ordered Ba0.5Ca0.5Pd (R-3m, no. 166) by DFT-r2SCAN => shortest Ca–Pd distance 2.88 Å, shortest Ba–Pd distance 3.40 Å